[r2SCAN] C (Fd-3m), isotropic in-plane tensile strain, (110) orientation, out-of-plane lattice spacing optimized: average in-plane true stress at 12% biaxial strain = 87.5 GPa, average in-plane true stress at 14% biaxial strain = 91.7 GPa, average in-plane true stress at 16% biaxial strain = 93.1 GPa, average in-plane true stress at 18% biaxial strain = 92.1 GPa, average in-plane true stress at 20% biaxial strain = 85.3 GPa
[r2SCAN] InP (F-43m), isotropic in-plane tensile strain, (110) orientation, out-of-plane lattice spacing optimized: average in-plane true stress at 12% biaxial strain = 10.9 GPa, average in-plane true stress at 14% biaxial strain = 11.5 GPa, average in-plane true stress at 16% biaxial strain = 11.8 GPa, average in-plane true stress at 18% biaxial strain = 11.8 GPa, average in-plane true stress at 20% biaxial strain = 11.6 GPa
[RPBE] SiC (P63mc), 4H polytype, in biaxial tension in (10-10), equal strains in the plane, free along its normal: average in-plane true stress at 0.8% biaxial strain = 4.06 GPa, average in-plane true stress at 2% biaxial strain = 9.71 GPa, average in-plane true stress at 4% biaxial strain = 18.0 GPa, average in-plane true stress at 6% biaxial strain = 24.9 GPa, average in-plane true stress at 8% biaxial strain = 30.4 GPa, average in-plane true stress at 10% biaxial strain = 34.8 GPa
[RPBE] Rh (Fm-3m), in biaxial tension in (100), equal strains in the plane, free along its normal (remark: past the first instability in r2SCAN): average in-plane true stress at 8% biaxial strain = 19.8 GPa, average in-plane true stress at 9.4% biaxial strain = 20.5 GPa, average in-plane true stress at 10% biaxial strain = 20.4 GPa, average in-plane true stress at 10.5% biaxial strain = 20.1 GPa, average in-plane true stress at 11% biaxial strain = 19.6 GPa, average in-plane true stress at 12% biaxial strain = 16.8 GPa